Computed values

Crystal & Symmetry & Method & Bulk modulus K [GPa] \\
\hline
cubic GaZnRhIr & F4̄3m & MACE-MPA-0 (machine-learned potential) & 197 \\
monoclinic ZrSnSi₂O₇ & C2 & MACE-MPA-0 (machine-learned potential) & 116 \\
monoclinic Bi₃SbSSeTe₄ & Cm & SevenNet-0+D3(BJ) (machine-learned potential) & 35 \\
monoclinic SnCdAg₂S₃Se & Cm & PBEsol & 59 \\
hexagonal Zn₃Ni₂PtZr₃ & P6̄2m & PBEsol & 152 \\
trigonal AlRaO₆I & P312 & PET-MAD-S 1.6 (machine-learned potential) & 93 \\
tetragonal Mo₂Ta₅ & I4/mmm & PET-OMAD-S (machine-learned potential) & 196 \\
cubic Ag₇Si & Fm3̄m & MACE-MPA-0 (machine-learned potential) & 82 \\
triclinic SnCsTe₂S & P1 & r²SCAN & 13 \\
orthorhombic SiTeS & I2₁2₁2₁ & PET-OMAD-S (machine-learned potential) & 21 \\
rhombohedral CeK₂CsCl₆ & R3 & r²SCAN & 14 \\
trigonal SnCuSb & P3m1 & HSEsol & 30 \\
Mn5Al3 & Im-3m & PBEsol & 178 \\
Sc2Zn2AsSbO2 & P4mm & PET-MAD-S 1.6 (machine-learned potential) & 78 \\
Cd2MgSeTe2 & Imm2 & PET-OMAD-S (machine-learned potential) & 42 \\
orthorhombic GaIn₃SbAs₃ & Amm2 & LDA & 58 \\
tetragonal Zn₂MnBa₂P₂O₂ & I4/mmm & PBEsol & 72 \\
monoclinic Ga₂InAl₃As₂P₄ & C2 & PET-OMAD-S (machine-learned potential) & 73 \\
trigonal Ti₂CB & P3̄m1 & PBEsol & 221 \\
tetragonal SnInNi₂ & P4/mmm & PET-OMat-S (machine-learned potential) & 113 \\
YNi4Ge & Cmmm & HSE06 & 154 \\
tetragonal Cs₃O₄F & I4/mmm & SevenNet-l3i5 (machine-learned potential) & 15 \\
orthorhombic HfSc₂N₃ & Immm & PBEsol & 237 \\
tetragonal Bi₂AlGa & I4̄2d & PBEsol & 42 \\